First-principles data

We ran GGA-PBEsol on CaCdHf₂O₆ (space group Imm2, no. 44) (remark: doubtful) and found that its m_h* (harmonic average over directions) is 0.956 m_0.